DFT results

(0001) surface of α-Al2O3, hydroxylated with 15.3 bridging OH per nm², reaction O-H* + LaCp3 → O-La(C5H5)2* + CpH (first ligand exchange), calculated in a cell of 1.37 square nanometers; HSE06-D3(BJ)//r²SCAN+rVV10 (remark: r2SCAN+rVV10 missed its lab check on barriers); reaction barrier with respect to the adsorbed initial state: 1.55 eV; E_TS relative to the separated reactants: -0.20 eV; activation barrier for the reverse reaction, starting from the adsorbed products: 1.17 eV; overall E_a (max. rise from any state to a later state, incl. desorption): 1.55 eV
α-cristobalite SiO2(101) with 4.9 single silanols per nm², reaction Ge-O-H* + InMe3 → Ge-O-InMe2* + CH4 (next cycle's ligand exchange; following O-H* + GeCl4 → O-GeCl3* + HCl and then O-GeCl3* + H2O → O-GeCl2(OH)* + HCl and then O-GeCl2(OH)* + H2O → O-GeCl(OH)2* + HCl and then O-GeCl(OH)2* + H2O → O-Ge(OH)3* + HCl; the grafted Ge is bonded to one O of the surface), 1.63 nm² cell; HSE06-D3(BJ)//r²SCAN+rVV10 (remark: r2SCAN+rVV10 missed its lab check on barriers); reaction barrier with respect to the adsorbed initial state: 0.70 eV; E_TS relative to the separated reactants: -0.20 eV; activation barrier for the reverse reaction, starting from the adsorbed products: 1.51 eV; overall E_a (max. rise from any state to a later state, incl. desorption): 0.70 eV
(111) surface of germanium with every outermost atom terminated by a single hydrogen atom, etch step (*Ge)SiI3 + H(g) → *Ge• + SiHI3(g) (H• breaking the last Si-Ge back bond, from the Si side), computational cell spanning 1.25 nm² in the surface plane; r²SCAN+rVV10 (remark: this method missed its lab check on barriers; a lower path may exist; a state is metallic, and so sensitive to the k-mesh; any barrier to the etchant's arrival is left out; for an etchant aimed at that atom, though a free one may go elsewhere; semilocal DFT tends to lower or remove radicals' barriers); E_act (measured from the beginning of the reaction pathway): 0.07 eV
H-covered InN(000-1) surface, reaction Ga(CH3)3(g) + H* → Ga(CH3)2* + CH4(g) (exchange with a surface group; the molecule's C atom bonds to the surface group's H atom, and the rest of the molecule stays on the surface) at a surface N atom, θ_H = 0.75 ML, cell area 1.30 nm²; RPBE//r²SCAN+rVV10 (remark: not checked against measurements); energy barrier measured from the adsorbed state: 1.45 eV; transition state energy with respect to the isolated reactants: 0.95 eV; E_a,rev (from adsorbed products): 1.03 eV
otherwise passivated Si(110):H surface, reaction Ge2H5* + H* → GeH2* + GeH4(g) (elimination from an adsorbed fragment; the group's GeH3 leaves with the other site's H, and its Ge atom bonds to that site) at two bonded surface atoms (Ge-Ge2H5 and Ge-H), calculated in a cell of 1.25 square nanometers; RPBE//r²SCAN+rVV10 (remark: not checked against measurements; the saddle may be that of another motion); ΔE‡, largest minimum-to-saddle rise: 2.04 eV; E_a,rev, largest minimum-to-saddle rise: 0.60 eV
Rh(111) surface, no adsorbates or surface termination groups, reaction Me* → CH2* + H* (ligand's decomposition on a metal; following CH4 → Me* + H), cell cross-section 0.99 nm² parallel to the surface; rev-vdW-DF2//r²SCAN+rVV10 (remark: its electronic state is in doubt; r2SCAN+rVV10's magnetism here may be an artefact); ΔE‡ (from the start of the path): 0.41 eV; barrier for the reverse reaction: 0.52 eV
β-Si3N4(0001) with 6.0 NH2 and 6.0 NH per nm², reaction N-H* + InEt3 → N-InEt2* + C2H6 (first ligand exchange), 1.50 nm² cell; rev-vdW-DF2//r²SCAN+rVV10 (remark: r2SCAN+rVV10 missed its lab check on barriers); reaction barrier with respect to the adsorbed initial state: 1.23 eV; E_TS relative to the separated reactants: 0.18 eV; activation barrier for the reverse reaction, starting from the adsorbed products: 1.34 eV; overall E_a (max. rise from any state to a later state, incl. desorption): 1.23 eV
mono-Cl-terminated Si(100)-(2×1) (one Cl bonded to each dimer atom), etch step (*Si)SiCl3 + F(g) → *Si• + SiCl3F(g) (F• breaking the last Si-Si back bond; once the site has reacted with 2 Cl2), simulation cell with a 1.18 nm² cross-section parallel to the surface; r²SCAN+rVV10 (remark: this method missed its lab check on barriers; includes the strain of a crowded layer; no saddle was found; semilocal DFT tends to lower or remove radicals' barriers); ΔE‡ relative to the initial state: 0.00 eV; overall activation barrier including product desorption (maximum energy increase from any state to a subsequent one): 0.31 eV
hydroxylated ZrO2(-111) of the monoclinic phase, with 4.5 bridging OH groups per nm², reaction O-H* + AlEt3 → O-AlEt2* + C2H6 (first ligand exchange), calculated in a cell of 1.33 square nanometers; r²SCAN+rVV10 (remark: this method missed its lab check on barriers); reaction barrier with respect to the adsorbed initial state: 0.53 eV; E_TS relative to the separated reactants: -1.70 eV; activation barrier for the reverse reaction, starting from the adsorbed products: 1.97 eV
glassy GeO2, reaction Ge-O + CH3OH → Ge-OCH3 + H-O of one molecule with one Ge-O bond, single 1.77 Å bond picked for low TS energy, attacked Ge 4-fold coordinated by O, leaving O 2-fold coordinated by Ge, bond angle at that O 124°; PBE0-D3(BJ) on r²SCAN+rVV10 geometries (remark: barely checked against measurements; a learned potential made the glass; other bonds change too; probably about 0.2 eV too low, to judge by coupled cluster on molecules; includes the molecule's move from another atom, where it may react more easily); transition-state energy above the molecule's lowest state beside the bond: 0.80 eV
hydroxylated HfO2(001) of the monoclinic phase, with 7.6 bridging OH groups per nm², reaction O-AlMe(OiPr)* + H2O → O-Al(OH)(OiPr)* + CH4 (co-reactant's ligand exchange; following O-H* + AlMe2(OiPr) → O-AlMe(OiPr)* + CH4; the grafted Al is bonded to two O and one OH of the surface), calculated in a cell of 1.06 square nanometers; rev-vdW-DF2//r²SCAN+rVV10 (remark: r2SCAN+rVV10 missed its lab check on barriers; the barrier may be largely the molecule's release from another site); reaction barrier with respect to the adsorbed initial state: 1.11 eV; E_TS relative to the separated reactants: 0.12 eV; activation barrier for the reverse reaction, starting from the adsorbed products: 1.88 eV
otherwise bare InAs(110), reaction Ga(C2H5)2* → GaC2H5* + H* + C2H4(g) (β-hydride elimination; the group's β H atom goes to a surface In atom that is bonded to its site) at two bonded surface atoms (In-H and As-Ga(C2H5)2), cell cross-section 1.57 nm² parallel to the surface; rev-vdW-DF2//r²SCAN+rVV10 (remark: not checked against measurements); barrier height: 1.65 eV; E_a,rev (from adsorbed products): 0.68 eV
hydroxylated Y2O3 (bixbyite) (111), 3.1 bridging OH/nm^2, reaction O-H* + InMe3 → O-InMe2* + CH4 (first ligand exchange), cell cross-section 1.94 nm² parallel to the surface; rev-vdW-DF2//r²SCAN+rVV10 (remark: r2SCAN+rVV10 missed its lab check on barriers); energy barrier measured from the adsorbed state: 1.11 eV; transition state energy with respect to the isolated reactants: -0.46 eV; E_a,rev (from adsorbed products): 1.20 eV
ScF3(100) slab at its fivefold-coordinated site, ligand transfer F* + BBr3 → Br* + BFBr2, which hands Br to a top Sc atom (originally bonded to 5 F), simulation cell with a 1.62 nm² cross-section parallel to the surface; RPBE//r²SCAN+rVV10 (remark: r2SCAN+rVV10 missed its lab check on barriers; a higher saddle may lie on the way; a lower path may exist; the saddle covers only a later part of the step); energy barrier from the adsorbed state: 0.28 eV; TS energy relative to separated reactants: 0.12 eV
Pt(111) surface, no adsorbates or surface termination groups, reaction NH2* → NH* + H* (ligand's decomposition on a metal; following NH3 → NH2* + H), cell cross-section 1.07 nm² parallel to the surface; r²SCAN+rVV10 (remark: not checked against measurements; its electronic state is in doubt); barrier height: 1.19 eV; barrier for the reverse reaction: 1.06 eV
uncovered In0.5Ga0.5As (110) crystal face, etch step *InCl + HCl(g) → *InCl-Cl + H (on 1 As) (HCl splitting its H-Cl bond; once the site has reacted with 1 HCl), computational cell spanning 1.46 nm² in the surface plane; r²SCAN+rVV10 (remark: not checked against measurements; a higher saddle may lie on the way; the alloy is an ordered stand-in; the saddle covers only a later part of the step); activation energy E_a with respect to the adsorbed reactant state: 0.22 eV; barrier height relative to the separated reactants: -0.44 eV